We ran r2SCAN+SOC on tetragonal MgBeSn₂As₄ (space group No. 82) (remark: The undoped crystal's own electrons and holes change the coefficient by 10 μV/K or more up to 10¹⁸ per cm³ at 900 K, and the second set's often at heavier doping and lower temperature too. Those values hang on the gap, and on giving electrons and holes the same relaxation time. r2SCAN usually makes a gap too narrow. HSE06 gives these bands a gap of 1.20 eV) and found that its undoped Seebeck coefficient (600 K) is -303 μV/K and its undoped Seebeck coefficient (900 K) is -179 μV/K.
We ran r2SCAN+SOC on TlBS3 (space group P21/c) and found that its undoped Seebeck coefficient (900 K) is -280 μV/K.
When orthorhombic Hg₂ZnS₃ (space group No. 36) is calculated with r2SCAN+SOC (remark: The undoped crystal's own electrons and holes change the coefficient by 10 μV/K or more up to 10¹⁸ per cm³ at 600 K and up to 10¹⁹ at 900 K, and the second set's often at heavier doping and lower temperature too. Those values, of which some even have their sign reversed, hang on the gap, and on giving electrons and holes the same relaxation time. r2SCAN usually makes a gap too narrow. HSE06 gives these bands a gap of 1.25 eV), the undoped Seebeck coefficient (600 K) is -422 μV/K and the undoped Seebeck coefficient (900 K) is -274 μV/K.
When orthorhombic BiSbS₃ (space group No. 62) is calculated with HSE06+SOC, the undoped Seebeck coefficient (900 K) is -446 μV/K.
When cubic Sr₂AgBi (space group No. 225) is calculated with r2SCAN+SOC (remark: The undoped crystal's own electrons and holes change the coefficient by 10 μV/K or more up to 10¹⁹ per cm³ at 300 K, up to 10²⁰ at 600 K and up to 10²⁰ at 900 K, and the second set's often at heavier doping and lower temperature too. Those values, of which some even have their sign reversed, hang on the gap, and on giving electrons and holes the same relaxation time. r2SCAN usually makes a gap too narrow. HSE06 gives these bands a gap of 0.04 eV), the undoped Seebeck coefficient (300 K) is -12 μV/K, the undoped Seebeck coefficient (600 K) is -32 μV/K and the undoped Seebeck coefficient (900 K) is -28 μV/K.
We ran HSE06+SOC on Hf3Pt4Bi2Sb2 (space group I-42m) and found that its undoped Seebeck coefficient (600 K) is -176 μV/K and its undoped Seebeck coefficient (900 K) is -126 μV/K.
We ran HSE06+SOC on Sr3Co(CN)3 (space group P63/m) and found that its undoped Seebeck coefficient (900 K) is -650 μV/K.
We ran r2SCAN+SOC on triclinic CsSnSe₃ (space group No. 2) (remark: The undoped crystal's own electrons and holes change the coefficient by 10 μV/K or more up to 10¹⁸ per cm³ at 900 K, and the second set's often at heavier doping and lower temperature too. Those values hang on the gap, and on giving electrons and holes the same relaxation time. r2SCAN usually makes a gap too narrow. HSE06 gives these bands a gap of 1.89 eV) and found that its undoped Seebeck coefficient (best conducting, 900 K) is -703 μV/K, its undoped Seebeck coefficient (second, 900 K) is -508 μV/K and its undoped Seebeck coefficient (third, 900 K) is -42 μV/K.
We ran r2SCAN+SOC on AlGeTe3 (space group P-31m) (remark: The undoped crystal's own electrons and holes change the coefficient by 10 μV/K or more up to 10¹⁸ per cm³ at 900 K, and the second set's often at heavier doping and lower temperature too. Those values hang on the gap, and on giving electrons and holes the same relaxation time. r2SCAN usually makes a gap too narrow. HSE06 gives these bands a gap of 1.39 eV) and found that its undoped Seebeck coefficient (a, 600 K) is -2 μV/K, its undoped Seebeck coefficient (a, 900 K) is -162 μV/K, its undoped Seebeck coefficient (c, 600 K) is -511 μV/K and its undoped Seebeck coefficient (c, 900 K) is -155 μV/K.
We ran HSE06+SOC on rhombohedral Ag₃SF (space group No. 146) and found that its undoped Seebeck coefficient (a, 900 K) is -530 μV/K and its undoped Seebeck coefficient (c, 900 K) is -357 μV/K.
When monoclinic CuCdGaS₃ (space group No. 8) is calculated with r2SCAN+SOC (remark: The undoped crystal's own electrons and holes change the coefficient by 10 μV/K or more up to 10¹⁸ per cm³ at 600 K and up to 10¹⁹ at 900 K, and the second set's often at heavier doping and lower temperature too. Those values, of which some even have their sign reversed, hang on the gap, and on giving electrons and holes the same relaxation time. r2SCAN usually makes a gap too narrow. HSE06 gives these bands a gap of 1.42 eV), the undoped Seebeck coefficient (best conducting, 600 K) is -108 μV/K, the undoped Seebeck coefficient (best conducting, 900 K) is -69 μV/K, the undoped Seebeck coefficient (second, 600 K) is -407 μV/K, the undoped Seebeck coefficient (second, 900 K) is -291 μV/K, the undoped Seebeck coefficient (third, 600 K) is -492 μV/K and the undoped Seebeck coefficient (third, 900 K) is -345 μV/K.
When pyrochlore bismuth platinate is calculated with r2SCAN+SOC (remark: The undoped crystal's own electrons and holes change the coefficient by 10 μV/K or more up to 10¹⁸ per cm³ at 600 K and up to 10¹⁹ at 900 K, and the second set's often at heavier doping and lower temperature too. Those values hang on the gap, and on giving electrons and holes the same relaxation time. r2SCAN usually makes a gap too narrow. HSE06 gives these bands a gap of 1.83 eV), the undoped Seebeck coefficient (600 K) is 291 μV/K and the undoped Seebeck coefficient (900 K) is 223 μV/K.